* amorphous 3:1:1 indium-gallium-zinc oxide, O atom (bonded to 1 In, 1 Ga and 1 Zn; 2.83 Å from the defect) at interstitial H (charge -1; as a hydroxyl; nearest metals Zn at 2.3 Å, Zn at 2.4 Å, Ga at 2.5 Å, Ga at 2.6 Å and In at 2.6 Å): LAK on r2SCAN geometries (remark: such values missed their lab check; a learned potential made the glass; it may ionize in a larger cell; metals trap two of the electrons, and in HSE06 such forms are almost never as stable as charge +1) ¹⁷O C_Q 4.27 MHz
* gas-phase reaction SiCl(CH3)3 + C6H5OH → Si(CH3)3(OC6H5) + HCl, second reactant: a molecular model of a phenolic hydroxyl; surface modeled: an oxidised carbon mask, or a resist: transition-state theory with Eckart tunneling on PW6B95-D3(BJ)//ωB97X-D3(BJ) (remark: not checked against measurements) common logarithm of the high-pressure limiting rate coefficient in cm³ molecule⁻¹ s⁻¹ at 100 °C -31.2, common logarithm of the high-pressure limiting rate coefficient in cm³ molecule⁻¹ s⁻¹ at 200 °C -28.0, common logarithm of the high-pressure limiting rate coefficient in cm³ molecule⁻¹ s⁻¹ at 300 °C -25.8, common logarithm of the high-pressure limiting rate coefficient in cm³ molecule⁻¹ s⁻¹ at 400 °C -24.3
* amorphous 5:1:6 indium-gallium-zinc oxide, O atom (bonded to 1 In and 3 Zn; 3.47 Å from the defect) at an O vacancy holding two H (charge +2; as one H on metal and a hydroxyl; the missing O was bonded to 2 In and 1 Ga; nearest metals Ga at 1.7 Å, In at 2.1 Å, Zn at 3.2 Å, In at 3.3 Å and Zn at 3.4 Å): HSE06 on r2SCAN geometries (remark: such values missed their lab check; a learned potential made the glass) ¹⁷O C_Q 2.90 MHz
* hexagonal La2O3 [P-3m1], C migration by the interstitial mechanism, path: the lowest for long-range travel within one plane, charge -2: DFT (PBEsol) (remark: not checked against measurements) Em 2.03 eV